Computed values

Neutral H_i in Cr3B2 (P4/mbm, No. 127) (30-atom simulation cell, B-rich chemical potentials) was studied in DFT (r2SCAN), where its formation energy equals 0.8 eV.
Within PET-OMat-S (machine-learned potential), a neutral In vacancy (10-fold site) in Au2AgIn2 (Pmmn) (30-atom cell, from the pure elements) is found to have a formation energy of 1.0 eV.
Neutral Vac_Ge (4-fold site) in Ba2Pt4NiGe3 (P-4m2, No. 115) (30-atom supercell, referenced to the pure elements) was studied in optB88-vdW (remark: doubtful: it includes the strain energy of another functional's geometry), where its formation energy equals 1.4 eV.
Within DFT-PBEsol, a neutral V vacancy in ScZnVO4 (Imma) (28-atom cell, from the pure elements) is found to have a formation energy of 3.0 eV.
Within hybrid DFT (HSE06), neutral Vac_Nb (6-fold site) in a sheet of Nb2CSSe (35-atom supercell, referenced to the pure elements) (remark: doubtful: it includes the strain energy of another functional's geometry) is found to have a formation energy of 6.5 eV.
A neutral Pt-on-Ag antisite (site 2 of 7) in PtPdAg14 (Amm2) (32-atom cell, from the pure elements) was studied in SevenNet-l3i5 (machine-learned potential), where its formation energy equals 0.1 eV.
A neutral Sb-on-Ni antisite (next to 8 Ni and 4 Sb) in Ni6InSb (P4/mmm) (32-atom cell, from the pure elements) was studied in SevenNet-0 (machine-learned potential), where its formation energy equals 2.2 eV.
Neutral Vac_Ba in BaCu4Se3 (Cmcm, No. 63) (32-atom supercell, referenced to the pure elements) was studied in DFT-PBEsol, where its formation energy equals 4.4 eV.